DFT results

Formula, Symmetry, Case, Method, Remark, Result, observed
RuBi₂PbO₆, Pmm2, at 4 gigapascals, r²SCAN, -, density of states within about 0.2 eV of the Fermi level 0.234 states/eV per atom, -
C₇Sn, Cm, -, PBEsol, -, density of states within about 0.2 eV of the Fermi level 0.216 states/eV per atom, -
Pd₄Se, P-42₁c, (001) in-plane biaxial strain of -0.5%, LAK, -, density of states within about 0.2 eV of the Fermi level 0.454 states/eV per atom, -
KHg, P-1, +1.5% biaxial strain in the (001) plane, PBEsol, -, "density of states within about 0.2 eV of the Fermi level 0.464 states/eV per atom; energy relative to the unstrained cell 0.943 meV/atom; mean in-plane stress, positive in tension 0.275 GPa", -
Zr3C, P6322, on the lattice of Zr3O, RPBE, -, density of states within about 0.2 eV of the Fermi level 0.963 states/eV per atom, -
MoReSe4, -, sheet, WC, -, density of states within about 0.2 eV of the Fermi level 0.478 states/eV per atom, -
rock-salt TiN, Fm-3m, +1% uniaxial strain along [001], PW91, -, "density of states within about 0.2 eV of the Fermi level 0.433 states/eV per atom; mean Fermi velocity 6.878 10⁵ m/s; energy relative to the unstrained cell 1.464 meV/atom; uniaxial stress, positive in tension 4.958 GPa", -
Nb₂ZrCN₂, P-3m1, -, PBE, -, "density of states within about 0.2 eV of the Fermi level 0.383 states/eV per atom; Drude plasma energy (mean over directions) 7.049 eV; Drude plasma energy (in the basal plane) 7.198 eV; Drude plasma energy (along c) 6.741 eV; resistivity times mean free path, ρλ (mean over directions) 7.771 10⁻¹⁶ Ω m²; resistivity times mean free path, ρλ (in the basal plane) 7.410 10⁻¹⁶ Ω m²", -
Ag6InSn, Pmm2, +1% biaxial strain in the (100) plane, r²SCAN, -, density of states within about 0.2 eV of the Fermi level 0.288 states/eV per atom, -
Zn₃Mn, Pm-3m, -, r²SCAN, not the ground state, density of states within about 0.2 eV of the Fermi level 0.456 states/eV per atom; mean Fermi velocity 6.673 10⁵ m/s; spin polarisation near the Fermi level -40.15 %; largest spin moment on one atom 3.417 μB, "Zn3Mn (α): ordered moment = 2.5 μB (for Mn, neutron diffraction)"
AlAuCdO₄, R3m, lattice parameters set to ZnAuAlO₄ values, WC, -, density of states within about 0.2 eV of the Fermi level 0.245 states/eV per atom, -
RuZrPbSnO₆, Imm2, -, r²SCAN, -, density of states within about 0.2 eV of the Fermi level 0.231 states/eV per atom; spin polarisation near the Fermi level -100 %; largest spin moment on one atom 1.444 μB, -